Simulation summary

compound & space group & system & theory & remark & result \\
\hline
tetragonal chromium tantalum oxide (CrTaO$_{4}$) & I4$_{1}$md & - & r²SCAN & - & volume 11 Å³ per atom \\
Ti2VBr6 & Pnn2 & - & r2SCAN+rVV10 & - & energy of formation -1.3 eV per atom \\
orthorhombic CeOF$_{2}$ & P2$_{1}$2$_{1}$2$_{1}$ & - & r²SCAN & - & shear modulus 46 GPa; Young's modulus 125 GPa \\
hexagonal manganese rhenium nitride (Mn$_{2}$ReN$_{3}$) & P6$_{3}$/mmc & - & GGA-PBE & - & volume 10 Å³ per atom \\
hexagonal uranium manganese silicide (U$_{2}$Mn$_{3}$Si) & P6$_{3}$/mmc & nonmagnetic calculation & r²SCAN & - & volume 14 Å³ per atom \\
NiFeBr2Cl2 & Imma & - & r2SCAN+U & - & energy of formation -0.9 eV per atom \\
monoclinic K$_{2}$AuAsS$_{4}$ & P2$_{1}$/m & - & HSE & - & calculated band gap 1.8 eV \\
monoclinic manganese mercury sulfide (Mn$_{2}$Hg$_{15}$S$_{3}$) & C2/m & - & r2SCAN+rVV10 & - & energy of formation -0.2 eV per atom \\
monoclinic Li$_{2}$B$_{4}$O$_{7}$ & C2 & - & r²SCAN & - & shear modulus 36 GPa; Young's modulus 89 GPa \\
tetragonal lithium thallium silver telluride (LiTl$_{2}$AgTe$_{2}$) & P-4m2 & gap: HSE06, wavelength: 589, thickness: 500 & r2SCAN+rVV10 with independent particles and HSE06's gap, where absorption reaches 1 per μm & by direct transitions alone, 0.85 eV above the indirect gap & photon energy at which absorption reaches 1 per μm 1.89 eV \\
LuCrB4 & Pbam & - & r²SCAN & - & volume 9 Å³ per atom \\
monoclinic Li$_{2}$Mn$_{2}$(SO$_{4}$)$_{3}$ & Cm & element: Li & r2SCAN+U & - & mean binding energy of the Li 4.74 eV per atom; mean voltage for removing all the Li 4.74 V; swelling with the Li, against the emptied crystal 5.9 %; mean voltage of taking out all its Li 4.74 V \\
rhombohedral lutetium yttrium nitride (LuYN$_{2}$) & R-3m & - & r²SCAN & - & density 8.68 g/cm³; energy above competing phases 8 meV/atom; cohesive energy 6.51 eV/atom \\
Cu2HgSI2 & Cmc21 & - & HSEsol & - & calculated band gap 1.8 eV \\
orthorhombic As$_{2}$O$_{3}$ & Fdd2 & - & r2SCAN+rVV10 & - & energy above competing phases 27 meV/atom \\
tetragonal lanthanum tin telluride (La$_{2}$SnTe$_{3}$) & P-4m2 & - & GGA-PBEsol & - & energy of formation -1.3 eV per atom \\